DFT results

cubic La2O3 (Ia-3), W on La's site, on the 24d site with 6 O neighbours at a mean 2.45 Å / r2SCAN with HSE06 band edges (remark: a charge may not be stable) / minimum stable charge state: -2 e
cristobalite-like germanium diselenide (#122), Ti_i center / DFT-HSE06 (remark: a lower state may be missing; a further charge may be stable; this method missed its lab check) / minimum stable charge state: -3 e
alpha-tin monoxide (#129), B_i center / DD-RSH-CAM (remark: a lower state may be missing; a further charge may be stable; this method missed its lab check) / minimum stable charge state: 0.00 e
ordered In0.25Al0.75P (#215), W_In center, an ordered alloy / DD-RSH-CAM / minimum stable charge state: -1 e
ordered Mg0.75Cd0.25Te (#215), Rh_Mg center, an ordered alloy / r2SCAN+rVV10 with HSE06 band edges / minimum stable charge state: -1 e
zircon-type hafnium silicate, Pd_i center / r2SCAN with HSE06 band edges (remark: a lower state may be missing; a further charge may be stable; the carriers may be the host's own; a charge may not be stable) / minimum stable charge state: -4 e
YAl3N4 (#8), vanadium replacing aluminum, an ordered alloy, on the 2a site with 4 N neighbours at a mean 1.95 Å / r2SCAN with HSE06 band edges (remark: a charge may not be stable; this method missed its lab check) / minimum stable charge state: -1 e
CaF2 (Fm-3m), Se on F's site / DD-RSH-CAM (remark: a further charge may be stable; this method missed its lab check) / minimum stable charge state: -1 e